Calculated properties

Ag2AlGaTe4 in P21
functional: PET-OMat-S (machine-learned potential)
ΔEf: -0.3 eV/atom

monoclinic Ag₂AlGaS₂Te₂ in C2
functional: PET-OMat-S (machine-learned potential)
ΔEf: -0.5 eV/atom

orthorhombic Ni₄Cu₃Al₇ in Amm2
functional: WC
remark: doubtful: it includes the strain energy of another functional's geometry
ΔEf: -0.5 eV/atom

PtNi2Cu3 in P-6m2
functional: SevenNet-0 (machine-learned potential)
ΔEf: 0.0 eV/atom

hexagonal Sc₃Pt₂Ga₃ in P6̄2m
functional: MACE-MPA-0 (machine-learned potential)
ΔEf: -0.9 eV/atom

hexagonal BeLa₃LuS₇ in P6₃
functional: r²SCAN
ΔEf: -2.2 eV/atom

orthorhombic Hf₃MnN in Cmcm
functional: PET-OMat-S (machine-learned potential)
ΔEf: -0.8 eV/atom

tetragonal Ag₂ZnAsS₄ in I4̄
functional: BEEF-vdW
remark: doubtful: it includes the strain energy of another functional's geometry
ΔEf: -0.2 eV/atom

cubic ReAl₁₂ in Im3̄
functional: PET-OMAD-S (machine-learned potential)
ΔEf: -0.1 eV/atom

rhombohedral Ni₃Sn₂ in R3̄m
functional: r²SCAN
ΔEf: -0.2 eV/atom
measured: Ni3Sn2 (NiAs type, P63/mmc): formation enthalpy = -46.05 kcal/mol, or -0.3994 eV/atom (298 K)

hexagonal Hf₄ZnAlN₂ in P6̄m2
functional: PET-OMat-S (machine-learned potential)
ΔEf: -1.0 eV/atom

orthorhombic Sc₈Bi₃SbS₄ in Fmm2
functional: HSE06
ΔEf: -1.4 eV/atom

trigonal strontium metatantalate in P3̄1m
functional: r²SCAN+D3(BJ)-ATM
ΔEf: -3.3 eV/atom

orthorhombic nickel trialuminide in Pnma
functional: BEEF-vdW
remark: doubtful: it includes the strain energy of another functional's geometry
ΔEf: -0.4 eV/atom
measured: formation enthalpy = -152 kJ/mol (ε, 298 K)

MgRuIrGe in F-43m
functional: SevenNet-l3i5 (machine-learned potential)
ΔEf: -0.3 eV/atom

monoclinic Sc₄Ni₄Ga₃Si in P2/m
functional: GGA-PBEsol
ΔEf: -0.7 eV/atom